Computed values

interstitial oxygen in amorphous indium gallium oxide (In:Ga = 2:1), at a site where it rests at charge 0 as a peroxide ion, with O bonded to Ga at 1.98 Å, In at 2.30 Å, In at 2.32 Å, and O bonded to Ga at 2.13 Å, In at 2.13 Å
functional: DD-PBE0
remark: a learned potential made the glass; not checked against measurements, and a related check on crystals missed; one site in one model
(0/-2) CTL below the CBM: 1.23 eV
(0/-2) CTL above the VBM: 1.92 eV

hydrogen interstitial (H_i) in low-density amorphous InGaZnO<sub>4</sub>, density 5.24 g/cc, averaged over samples
functional: HSE06 (relaxed in HSE06)
remark: a learned potential made the glass; not checked against measurements; the RPA puts such levels lower in energy; some of its traps are shallow in r2SCAN, and may ionise in a larger cell
(+1/-1) charge transition level below the conduction band minimum, between the most stable site of each charge state: -0.24 eV

N on O's site in amorphous In-Ga oxide (In:Ga = 1:1), at an O site originally bonded to Ga at 1.83 Å, In at 2.09 Å, In at 2.10 Å
functional: HSE06 (relaxed in HSE06)
remark: a learned potential made the glass; not checked against measurements, and a related check on crystals missed; one site in one model; includes a lasting rearrangement of the glass
donor ionization energy (+1/0): 1.91 eV
(+1/-1) CTL above the VBM: 1.37 eV
(+1/0) CTL above the VBM: 0.63 eV

H_i in amorphous Ga<sub>2</sub>O<sub>3</sub>, average over sites
functional: HISS
remark: a learned potential made the glass; not checked against measurements
(+1/-1) CTL below the CBM: 0.33 eV
energy of the conduction band minimum relative to the (+1/-1) transition level, after any downhill hop at each charge: 0.32 eV
E<sub>CBM</sub> − ε(+1/-1) (hydride only for q = -1): 0.22 eV

amorphous indium gallium zinc oxide (In:Ga:Zn = 2:2:1 in atomic ratio) with interstitial hydrogen, 168-atom model no. 2
functional: r2SCAN meta-GGA
remark: a learned potential made the glass; not checked against measurements; the RPA puts such levels lower in energy
(+1/-1) CTL below the CBM (minimum-energy site for each charge, hydridic H only at -1): -0.89 eV
(+1/-1) charge transition level below the conduction band minimum, between the most stable site of each charge state: -0.78 eV

substitutional N at the O site in a-InGaZnO with In:Ga:Zn = 1:3:2, oxygen position formerly bound to one gallium (1.85 Å) and two indium atoms (2.09, 2.09 Å)
functional: HSE06 hybrid DFT
remark: a learned potential made the glass; not checked against measurements, and a related check on crystals missed; a single hole may be bound too weakly; one site in one model
donor ionization energy (+1/0): 0.59 eV
(0/-1) CTL below the CBM: 0.78 eV
(+1/0) CTL above the VBM: 2.35 eV
acceptor ionization energy (0/-1): 2.17 eV

oxygen vacancy in 4:1:1 amorphous In-Ga-Zn oxide (In:Ga:Zn cation ratio), averaged over samples
functional: HSE06 (relaxed in HSE06)
remark: a learned potential made the glass; not checked against measurements; the RPA puts such levels lower in energy; some of its traps are shallow in r2SCAN, and may ionise in a larger cell
(+2/0) charge transition level below the conduction band minimum, between the most stable site of each charge state: -0.43 eV

an O vacancy in amorphous In-Ga-Zn oxide (In:Ga:Zn = 1:2:1), 171-atom sample no. 7
functional: HISS
remark: a learned potential made the glass; not checked against measurements
(+2/0) charge transition level below the conduction band minimum, between the most stable site of each charge state: 0.18 eV

free-standing hexagonal BN monolayer with one N atom replaced by OH
functional: r²SCAN+rVV10
remark: the conduction band edge is a weakly bound state; such values missed their lab check
(+2/0) CTL below the CBM: 5.87 eV

interstitial O in amorphous Ga-Zn oxide (Ga:Zn = 5:1), at a site where it rests at charge 0 as a peroxide ion, with O bonded to Ga at 1.87 Å, and O bonded to Ga at 1.87 Å, Ga at 2.11 Å
functional: HSE06 hybrid DFT
remark: a learned potential made the glass; not checked against measurements, and a related check on crystals missed; a single hole may be bound too weakly; one site in one model; includes a lasting rearrangement of the glass
(0/-1) CTL below the CBM: 1.53 eV
(-1/-2) CTL below the CBM: 2.27 eV
acceptor ionization energy (0/-1): 2.10 eV
(-1/-2) CTL above the VBM: 1.35 eV

amorphous indium gallium zinc oxide (In:Ga:Zn = 2:1:2 in atomic ratio) with interstitial hydrogen, 161-atom model no. 5
functional: r2SCAN meta-GGA
remark: a learned potential made the glass; not checked against measurements; the RPA puts such levels lower in energy
(+1/-1) CTL below the CBM (minimum-energy site for each charge, hydridic H only at -1): -1.19 eV

substitutional N at the O site in a-InGaZnO with In:Ga:Zn = 1:4:1, average over sites
functional: r2SCAN meta-GGA
remark: a learned potential made the glass; not checked against measurements, and a related check on crystals missed; the RPA puts such levels lower in energy
(+1/-1) CTL below the CBM: 0.88 eV